First-principles data

| Crystal | System | Functional | Remark | E<sub>vac</sub> − E<sub>VBM</sub> [eV] |
|---|---|---|---|---|
| PtO2 | sheet | PBE | - | 7.0 |
| InSbSTe<sub>2</sub> | freestanding sheet | r2SCAN | doubtful | 5.8 |